Calculated properties

| formula | system | method | remark | initial-state O 1s binding-energy shift (relative to its element's mean in the defect-free film) [eV] | initial-state O 1s binding-energy shift (relative to the same atom without the defect) [eV] |
|---|---|---|---|---|---|
| amorphous form of InGaZnO4 | O atom (bonded to 2 In and 1 Ga; 3.40 Å from the defect) at an O vacancy holding one H (charge +1; as H on metal; the missing O was bonded to 1 In, 1 Ga and 1 Zn; nearest metals Ga at 1.8 Å, Zn at 2.1 Å, In at 2.4 Å, Zn at 3.0 Å and Ga at 3.5 Å) | DFT-r2SCAN | not checked against measurements; a learned potential made the glass; includes a lasting rearrangement of the glass; without the cell's charged background, about 0.2 eV higher per unit of positive charge; with the core hole its sign may differ | 0.45 | 0.20 |